DFT results

According to transition-state theory on r²SCAN+rVV10, tetrakis(dimethylamido)hafnium adsorbed on a full inhibitor layer of aniline (bound by aniline + OH* → C6H6N* + H2O; 2.7 per nm²), less one molecule per cell, on amorphous MoO3 slab with a surface OH density of 4.1 per nm², modeling the native oxide on molybdenum (simulation cell cross-section 1.46 nm²) (remark: not checked against measurements; one patch of a glass that a learned potential made; with estimated vibrations) has an Arrhenius E_a for molecular desorption at 250 °C of 1.73 eV, a log10 A (s⁻¹), molecular desorption, 250 °C of 20.4, a log10 of the first-order rate constant for molecular desorption in s⁻¹ at 150 °C of -0.3, a log10 of the first-order rate constant for molecular desorption in s⁻¹ at 250 °C of 3.7 and a log10 of the first-order rate constant for molecular desorption in s⁻¹ at 350 °C of 6.4. According to transition-state theory on rev-vdW-DF2//r²SCAN+rVV10, RuO4 adsorbed on a full inhibitor layer of butylphosphonic acid (bound by BuPO3H2 → PC4H10O3* + ½ H2; 5.4 per nm²), less one molecule per cell, on clean Cu(111) surface (simulation cell cross-section 1.48 nm²) (remark: not checked against measurements; it binds more strongly between the inhibitors; the adsorbed precursor is ionized, so this holds only at about one per cell; the reference layer relaxed to a lower form; with estimated vibrations) has an Arrhenius E_a for molecular desorption at 250 °C of 0.52 eV, a log10 of the first-order rate constant for molecular desorption in s⁻¹ at 150 °C of 9.2, a log10 of the first-order rate constant for molecular desorption in s⁻¹ at 250 °C of 10.4 and a log10 of the first-order rate constant for molecular desorption in s⁻¹ at 350 °C of 11.2. According to transition-state theory on r²SCAN+rVV10, butylphosphonic acid adsorbed on AlN(0001) slab in which three of every four top aluminum atoms carry NH2 and the fourth carries NH3 (simulation cell cross-section 1.00 nm²) (remark: not checked against measurements; the polar slab has an unscreened field) has an Arrhenius E_a for molecular desorption at 250 °C of 1.01 eV, a log10 A (s⁻¹), molecular desorption, 250 °C of 20.0, a log10 of the first-order rate constant for molecular desorption in s⁻¹ at 150 °C of 8.0, a log10 of the first-order rate constant for molecular desorption in s⁻¹ at 250 °C of 10.3, a log10 of the first-order rate constant for molecular desorption in s⁻¹ at 350 °C of 11.8 and a log10 of the first-order rate constant for molecular desorption in s⁻¹ at 450 °C of 12.9. At the transition-state theory on optB88-vdW//r²SCAN+rVV10 level, bis(tert-butylimido)bis(dimethylamido)molybdenum adsorbed on a full inhibitor layer of butylphosphonic acid (bound by BuPO3H2 + OH* → PC4H10O3* + H2O; 3.4 per nm²) on amorphous SiO2 with 4.1 OH per nm² (1.45 nm² cell) (remark: not checked against measurements; one patch of a glass that a learned potential made; the slab has a lower form; with estimated vibrations) shows an Arrhenius E_a for molecular desorption at 250 °C of 1.24 eV, a log10 of the first-order rate constant for molecular desorption in s⁻¹ at 150 °C of 4.9, a log10 of the first-order rate constant for molecular desorption in s⁻¹ at 250 °C of 7.7 and a log10 of the first-order rate constant for molecular desorption in s⁻¹ at 350 °C of 9.6. At the transition-state theory on HSE06-D3(BJ)//r²SCAN+rVV10 level, MoOF4 adsorbed on a full inhibitor layer of acetylacetone (enol) (bound by Hacac + NH2* → C5H7O2* + NH3; 3.4 per nm²), less one molecule per cell, on amorphous Si3N4 with surface densities of 4.3 NH2 and 4.3 NH per nm² (simulation cell cross-section 1.16 nm²) (remark: not checked against measurements; one patch of a glass that a learned potential made; the slab has a lower form; with estimated vibrations) shows an Arrhenius E_a for molecular desorption at 400 °C of 1.11 eV, a log10 of the first-order rate constant for molecular desorption in s⁻¹ at 250 °C of 6.8, a log10 of the first-order rate constant for molecular desorption in s⁻¹ at 400 °C of 9.2 and a log10 of the first-order rate constant for molecular desorption in s⁻¹ at 550 °C of 10.7. According to transition-state theory on rev-vdW-DF2//r²SCAN+rVV10, HfCl4 adsorbed on a full inhibitor layer of (dimethylamino)trimethylsilane (bound by SiMe3(NMe2) → SiC5H14N* + ½ H2; 1.9 per nm²), less one molecule per cell, on bare Ru(0001) (1.57 nm² cell) (remark: not checked against measurements; with estimated vibrations) has an Arrhenius E_a for molecular desorption at 250 °C of 2.61 eV, a log10 of the first-order rate constant for molecular desorption in s⁻¹ at 150 °C of -13.5, a log10 of the first-order rate constant for molecular desorption in s⁻¹ at 250 °C of -7.5 and a log10 of the first-order rate constant for molecular desorption in s⁻¹ at 350 °C of -3.5. According to transition-state theory on rev-vdW-DF2//r²SCAN+rVV10, tricarbonyl(trimethylenemethane)ruthenium adsorbed on a full inhibitor layer of bis(dimethylamino)dimethylsilane (bound by SiMe2(NMe2)2 + H* → SiC4H12N* + C2H7N; 1.8 per nm²), less one molecule per cell, on OH-terminated amorphous Al2O3 (7.2 OH nm⁻²) (simulation cell cross-section 1.11 nm²) (remark: not checked against measurements; one patch of a glass that a learned potential made; the slab has a lower form; with estimated vibrations) has an Arrhenius E_a for molecular desorption at 250 °C of 0.57 eV, a log10 of the first-order rate constant for molecular desorption in s⁻¹ at 150 °C of 10.8, a log10 of the first-order rate constant for molecular desorption in s⁻¹ at 250 °C of 12.1 and a log10 of the first-order rate constant for molecular desorption in s⁻¹ at 350 °C of 13.0. According to transition-state theory on r²SCAN+rVV10, tetrakis(dimethylamido)titanium adsorbed on a full inhibitor layer of acetic acid (bound by AcOH + OH* → C2H3O2* + H2O; 4.1 per nm²), less one molecule per cell, on OH-terminated amorphous TiO2 (4.1 OH nm⁻²) (simulation cell cross-section 1.46 nm²) (remark: not checked against measurements; one patch of a glass that a learned potential made; with estimated vibrations) has an Arrhenius E_a for molecular desorption at 250 °C of 0.71 eV, a log10 A (s⁻¹), molecular desorption, 250 °C of 18.8, a log10 of the first-order rate constant for molecular desorption in s⁻¹ at 150 °C of 10.4 and a log10 of the first-order rate constant for molecular desorption in s⁻¹ at 250 °C of 12.0. At the transition-state theory on rev-vdW-DF2//r²SCAN+rVV10 level, MoO2Cl2 adsorbed on a full inhibitor layer of ethanethiol (bound by EtSH → C2H5S* + ½ H2; 5.0 per nm²), less one molecule per cell, on bare TiN(100) surface (simulation cell cross-section 1.78 nm²) (remark: not checked against measurements; its electronic state is in doubt; the inhibitors move aside, over an unknown barrier; with estimated vibrations) shows an Arrhenius E_a for molecular desorption at 400 °C of 2.37 eV, a log10 of the first-order rate constant for molecular desorption in s⁻¹ at 250 °C of -3.8, a log10 of the first-order rate constant for molecular desorption in s⁻¹ at 400 °C of 1.3 and a log10 of the first-order rate constant for molecular desorption in s⁻¹ at 550 °C of 4.6. At the transition-state theory on r²SCAN+rVV10 level, HfCl4 adsorbed on a full inhibitor layer of acetylacetone (enol) (bound by Hacac + OH* → C5H7O2* + H2O; 2.5 per nm²) on Ru(0001) surface covered by disordered RuO2 with 3.8 OH/nm² (Ru native-oxide model) (simulation cell cross-section 1.57 nm²) (remark: not checked against measurements; one patch of a glass that a learned potential made; with estimated vibrations) shows an Arrhenius E_a for molecular desorption at 250 °C of 1.83 eV, a log10 A (s⁻¹), molecular desorption, 250 °C of 18.7, a log10 of the first-order rate constant for molecular desorption in s⁻¹ at 150 °C of -3.0, a log10 of the first-order rate constant for molecular desorption in s⁻¹ at 250 °C of 1.1 and a log10 of the first-order rate constant for molecular desorption in s⁻¹ at 350 °C of 3.9. According to transition-state theory on r²SCAN+rVV10, MoO2Cl2 adsorbed on a full inhibitor layer of (dimethylamino)trimethylsilane (bound by SiMe3(NMe2) + H* → SiC3H9* + C2H7N; 3.4 per nm²), less one molecule per cell, on OH-terminated amorphous InGaZnO4 (6.9 OH nm⁻²) (simulation cell cross-section 1.16 nm²) (remark: not checked against measurements; one patch of a glass that a learned potential made; the slab has a lower form; with estimated vibrations) has an Arrhenius E_a for molecular desorption at 400 °C of 1.28 eV, a log10 A (s⁻¹), molecular desorption, 400 °C of 17.0, a log10 of the first-order rate constant for molecular desorption in s⁻¹ at 250 °C of 4.6, a log10 of the first-order rate constant for molecular desorption in s⁻¹ at 400 °C of 7.4 and a log10 of the first-order rate constant for molecular desorption in s⁻¹ at 550 °C of 9.1. At the transition-state theory on r²SCAN+rVV10 level, H2O adsorbed on a full inhibitor layer of (dimethylamino)trimethylsilane (bound by SiMe3(NMe2) + H* → SiC3H9* + C2H7N; 2.5 per nm²) on OH-terminated amorphous HfO2 (6.7 OH nm⁻²) (simulation cell cross-section 1.19 nm²) (remark: this method missed its lab check on layers' densities and losses; one patch of a glass that a learned potential made) shows an Arrhenius E_a for molecular desorption at 250 °C of 0.91 eV, a log10 A (s⁻¹), molecular desorption, 250 °C of 16.5, a log10 of the first-order rate constant for molecular desorption in s⁻¹ at 150 °C of 5.7, a log10 of the first-order rate constant for molecular desorption in s⁻¹ at 250 °C of 7.8, a log10 of the first-order rate constant for molecular desorption in s⁻¹ at 350 °C of 9.2 and a log10 of the first-order rate constant for molecular desorption in s⁻¹ at 450 °C of 10.2. According to transition-state theory on rev-vdW-DF2//r²SCAN+rVV10, MoOCl4 adsorbed on a full inhibitor layer of butanal (bound by butanal → C4H7O* + ½ H2; 5.9 per nm²), less one molecule per cell, on bare Mo(110) (1.54 nm² cell) (remark: not checked against measurements; it binds more strongly between the inhibitors; the adsorbed precursor is ionized, so this holds only at about one per cell; with estimated vibrations) has an Arrhenius E_a for molecular desorption at 400 °C of 1.42 eV, a log10 of the first-order rate constant for molecular desorption in s⁻¹ at 250 °C of 2.8, a log10 of the first-order rate constant for molecular desorption in s⁻¹ at 400 °C of 5.9 and a log10 of the first-order rate constant for molecular desorption in s⁻¹ at 550 °C of 7.8. At the transition-state theory on r²SCAN+rVV10 level, dicarbonyl(cyclopentadienyl)(ethyl)ruthenium adsorbed on clean Pt(111) surface (simulation cell cross-section 1.07 nm²) (remark: its electronic state is in doubt) shows an Arrhenius E_a for molecular desorption at 250 °C of 2.63 eV, a log10 A (s⁻¹), molecular desorption, 250 °C of 19.4, a log10 of the first-order rate constant for molecular desorption in s⁻¹ at 150 °C of -11.9, a log10 of the first-order rate constant for molecular desorption in s⁻¹ at 250 °C of -5.9, a log10 of the first-order rate constant for molecular desorption in s⁻¹ at 350 °C of -1.9 and a log10 of the first-order rate constant for molecular desorption in s⁻¹ at 450 °C of 1.0. According to transition-state theory on r²SCAN+rVV10, tetrakis(dimethylamido)hafnium adsorbed on a full inhibitor layer of thiophene (bound by thiophene → C4H4S*; 2.7 per nm²), less one molecule per cell, on bare W(110) (1.48 nm² cell) (remark: not checked against measurements; with estimated vibrations) has an Arrhenius E_a for molecular desorption at 250 °C of 1.01 eV, a log10 A (s⁻¹), molecular desorption, 250 °C of 19.1, a log10 of the first-order rate constant for molecular desorption in s⁻¹ at 150 °C of 7.0, a log10 of the first-order rate constant for molecular desorption in s⁻¹ at 250 °C of 9.3 and a log10 of the first-order rate constant for molecular desorption in s⁻¹ at 350 °C of 10.9. According to transition-state theory on optB88-vdW//r²SCAN+rVV10, tetraisopropoxohafnium adsorbed on clean C54-TiSi2(001) (simulation cell cross-section 1.57 nm²) (remark: not checked against measurements; includes a rearrangement of the surface; the slab has a lower form) has an Arrhenius E_a for molecular desorption at 250 °C of 4.02 eV, a log10 of the first-order rate constant for molecular desorption in s⁻¹ at 150 °C of -24.7, a log10 of the first-order rate constant for molecular desorption in s⁻¹ at 250 °C of -15.5, a log10 of the first-order rate constant for molecular desorption in s⁻¹ at 350 °C of -9.3 and a log10 of the first-order rate constant for molecular desorption in s⁻¹ at 450 °C of -4.9.